Calculated properties

[HSE06 ΔSCF on r2SCAN+rVV10 geometries] bare monoclinic HfO2(001), N atom (bonded to N, and to O and Hf of the surface) of intact adsorbed N2O, coverage 0.95 per nm² (remark: its lab check passed, but had no case like this; the surface is metastable, as it has a lower form; less sure, as electrons probably drifted into a level that the hole pulls down): N 1s binding energy (referenced to the vacuum level of the adsorbate-free surface, calibrated to one measured line) = 407.24 eV
[PBEsol ΔSCF on r2SCAN+rVV10 geometries] clean Cu(111), N atom (bonded to 2 C and Sn; one of 2 alike) of intact adsorbed Sn(NMe2)4, surface coverage 0.67 nm⁻² (remark: its lab check passed, but had no case like this; partly dissociated, with a bond stretched by over 18%; at best metastable, as a reacted form is lower): N 1s binding energy (referenced to the Fermi level, calibrated to one measured line) = 397.39 eV